According to isotropic Eliashberg theory in r2SCAN, the scandium molybdenum carbide ScMoC$_2$ (P6$_3$/mmc) has a T$_c$ obtained from the isotropic Eliashberg equations with the r²SCAN functional of 53.9 K. At the isotropic Eliashberg theory in r2SCAN level, the lithium scandium titanium boride Li$_2$ScTiB$_6$ (P$\bar{6}$m2) shows a T$_c$ obtained from the isotropic Eliashberg equations with the r²SCAN functional of 2.4 K.